crystal & space group & theory & remark & energy of mixing from Mn2FeB2 and W2FeB2 in the P4/mbm structure [meV/atom] \\
\hline
MnW$_3$Fe$_2$B$_4$ & Amm2, no. 38 & r²SCAN & doubtful: it includes the strain energy of another functional's geometry & -2.794 \\